At the r2SCAN+rVV10 level, a surface Al atom (bonded to 6 Ru and 3 Al, and to F of the adsorbate; level with the adsorbate-free surface's top heavy atom) beside reacted ClF3 (split into Cl (on Al and Ru), F (on Al and Ru) and 2 × F (on Al)) on RuAl(110) (clean surface) (θ = 1.00 nm⁻²) (remark: other products may be lower) shows a d_min(Al–Ru) of 2.51 angstrom, a d_max(Al–Ru) of 2.78 angstrom, a lower end of the Al–Al bond-length range of 2.84 angstrom, a longest Al–Al bond of 3.02 angstrom and an aluminum–fluorine bond distance to the adsorbate of 1.76 angstrom.